Computed values

We ran rev-vdW-DF2 on adsorbed N₂H₄ on Ru(0001) bearing 1.3 preadsorbed 1,1,1,5,5,5-hexafluoroacetylacetonate (hfac) groups per nm² (1.59 nm² cell, hfac: hexafluoroacetylacetonate) (remark: this method missed its lab check on clean surfaces; the clean surface's cell may differ in width) and found that its change in adsorption energy relative to the clean surface (positive = weaker binding) is -0.76 eV.
We ran HISS on the •Si≡Si3 defect near the HfSiO₄/Si(001) interface (0.5 Å into the Si from interface 2, the lower (001) face of Si against HfSiO4, total charge 0, reaction: Si-Cl + H2O → Si-OH + HCl) (remark: one path at one site in one model; more than one step, with one saddle converged; not checked against measurements) and found that its activation barrier in the forward direction is 1.45 eV.
We ran HSE06 ΔSCF on r2SCAN+rVV10 geometries on a Si atom (in Cl3Si; bonded to 3 Cl, and to O of the surface) of reacted SiCl4 (split into Cl3Si (on Hf and O) and Cl (on Hf)) on bare monoclinic HfO2(001) (coverage 0.95 per nm²) (remark: not checked against measurements; the surface is metastable, as it has a lower form; includes a rearrangement of the slab; other products may be lower) and found that its silicon 2p3/2 core-electron binding energy shift (ΔCEBE) from Si bonded to 4 Cl in gaseous SiCl₄ is -1.07 eV.
We ran r2SCAN with HSE06 band edges on Pd_Mg in ordered Mg₀.₅Zn₀.₅O [Pmc2₁, #26] (an ordered alloy, in the growth that favours it most, with chemical potentials relative to the elements of 0 eV for Pd and -4.76 eV for Mg) (remark: the host itself is unstable; the chemical potentials are unsure; not checked against measurements) and found that its E_f(q = +2, EF = E_VBM) is -0.52 eV, its E_f(q = +1, EF = E_VBM) is 0.10 eV, its E_f(q = 0, EF = E_VBM) is 1.96 eV, its E_f(q = -1, EF = E_VBM) is 5.16 eV, its E_f(q = -2, EF = E_VBM) is 9.13 eV and its E_form (EF at midgap) is 1.96 eV.
We ran transition-state theory on RPBE//r2SCAN+rVV10 on the etch step (*Ge)GeH3 + HCl(g) → *GeH + GeH3Cl(g) (HCl breaking the last Ge-Ge back bond) on Ge(111):H (1 H per top Ge) (1.25 nm² cell) (remark: r2SCAN+rVV10 missed its lab check on barriers) and found that its log₁₀[r(1 Torr, 25 °C)/s⁻¹] for reaction from the gas phase (r per free site) is -28.1, its log₁₀[r(1 Torr, 250 °C)/s⁻¹] for reaction from the gas phase (r per free site) is -15.1 and its log₁₀[r(1 Torr, 600 °C)/s⁻¹] for reaction from the gas phase (r per free site) is -8.0.
We ran r²SCAN on an O atom (bonded to 3 In and 1 Ga; 3.34 Å from the defect) at interstitial H (charge +1; as a hydroxyl; nearest metals In at 2.6 Å, In at 2.6 Å, In at 3.0 Å, In at 3.4 Å and In at 3.4 Å) in amorphous In-Ga mixed oxide with a molar In-to-Ga ratio of 1:1 (remark: such values missed their lab check; a learned potential made the glass; the sign means little, as η is near 1) and found that its ¹⁷O quadrupolar coupling constant C_Q is 2.51 MHz and its asymmetry parameter η of the electric field gradient tensor is 0.97.
We ran CCSD(T)//ωB97X-D3(BJ) on the Co(CO)⁻ + SiCl₃ channel of dissociative attachment to Co(SiCl₃)(CO) in the gas phase (remark: not checked against measurements) and found that its thermochemical threshold Eth(0 K) is 2.03 eV.
When the reaction Ni(iPr-amd)2* → Ni(CH3CH(CH3)NC(CH3)NC(CH3)CH3)(iPr-amd)* + H* on Al/Ni-terminated NiAl(110) precovered with 3.0 C2H5 per nm² (1.64 nm² cell, iPr-amd: N,N'-diisopropylacetamidinate) is calculated with optB88-vdW//rev-vdW-DF2 (remark: the same calculation in rev-vdW-DF2 missed its lab check on clean surfaces' barriers), the energy barrier for the surface reaction from the adsorbed initial state is 1.20 eV and the transition-state energy relative to the gas-phase reactant is -0.67 eV.
We ran optB88-vdW//rev-vdW-DF2 on the reaction Hf(NH)Br2* + H* → Hf(NH)Br* + HBr* on Hf/N-terminated HfN(100) (remark: the same calculation in rev-vdW-DF2 missed its lab check; freeing the products takes more than this barrier; the path's real top is probably higher; only an estimate, as no saddle converged; a reactant or product has no intact minimum) and found that its E_act vs. separately adsorbed reactants is 2.77 eV.
We ran ωB97M-V//ωB97X-D3(BJ) on the gas-phase dissociation Cu(nacnac)(NCMe)⁺ (rearranged) → Cu(NCMe) + nacnac⁺ (rearranged) (NCMe: acetonitrile, nacnac: N,N'-dimethyl-2,4-pentanediiminato) (remark: not checked against measurements) and found that its ΔE_diss(0 K) is 2.45 eV.
We ran DD-PBE0 on HSE06 geometries on Sr on Zr's site next to a vacancy of O in monoclinic ZrO2 [P21/c] (charge -1, spin 1/2, on the O site with 3 Zr at a mean 2.09 Å, about C1 symmetry, nucleus: Zr with 6 O at 2.00 to 2.28 Å, 3.59 Å from the atom with the most spin) and found that its Voronoi atomic spin population ρ is 0.233 electrons.
When the C interstitial near the Al₂O₃/4H-SiC(0001) interface (1.1 Å into the amorphous Al2O3 from interface 1, the Si face, (0001), of 4H-SiC against Al2O3, bonded to 1 Al + 2 O at charge +2, bonded to 3 Al + 1 O at charge -2) is calculated with HISS (remark: one site in one model; a metastable level in HSE06; includes a wider rearrangement of the stack; its depth differs with its charge; the same calculation in HSE06 missed its lab check), the position of the 0/-1 charge transition level relative to the valence-band maximum of 4H-SiC is 2.90 eV.